Computed values

| formula | symmetry | case | theory | result |
|---|---|---|---|---|
| Mn3IrPd2 | P2/m | - | PBE | volume per atom 14 Å³/atom |
| copper manganese oxide CuMnO3 | P-1, #2 | - | r2SCAN | calculated smallest valence-to-conduction band separation at the same k-point 0.35 eV |
| Sr2NiPtO6 | C2/m | - | r2SCAN | largest atom-resolved magnetic moment 1.74 Bohr magnetons; saturation magnetization 0.39 T; spin polarization ratio at the Fermi energy (absolute value) 99 %; E(lowest non-FM order) − E(FM) 5 meV per magnetic atom |
| cesium nickel fluoride Cs3Ni2F7 | Cmmm, #65 | - | r²SCAN+U | volume per atom 18 Å³/atom |
| monoclinic K3YF6 | - | - | HSE06 | calculated E_g 8.7 eV |
| iron cobalt gallium silicide Fe2Co4GaSi | R-3m, #166 | - | r2SCAN | ρ 8.28 g/cm³; formation energy ΔE_cp relative to the most competing phases -8 meV/atom; E_coh 4.82 eV atom⁻¹; electronic DOS g(E_F) 0.16 per eV per atom |
| Ca5Ni2Pb intermetallic | I4/mcm, #140 | non-spin-polarized | r2SCAN | ρ 3.97 g/cm³; E_coh 3.10 eV atom⁻¹; electronic DOS g(E_F) 0.54 per eV per atom |
| rubidium manganese sulfide RbMnS2 | C2/m, #12 | - | PBE | volume per atom 22 Å³/atom |
| Cs2OsO2Cl4 | I4/mmm | - | r²SCAN+rVV10 | volume per atom 27 Å³/atom |
| magnesium indium gallium telluride MgInGaTe4 | I-4, #82 | - | r²SCAN+rVV10 | ρ 5.12 g/cm³; formation energy ΔE_cp relative to the most competing phases -1 meV/atom; E_coh 3.09 eV atom⁻¹ |
| U2N2S | P-3m1 | - | r2SCAN | −ΔE_rxn with H2O(s) 1.09 eV per molecule |
| SrPdCl6 | C2/c | - | a learned potential, which relaxed it where DFT didn't | volume V from ML-potential-only geometry optimization 24.37 Å³/atom; formation energy of the structure optimised solely with a machine-learnt potential -1.373 eV atom⁻¹; energy above the hull after geometry optimization with a machine-learning force field alone -19 meV/atom |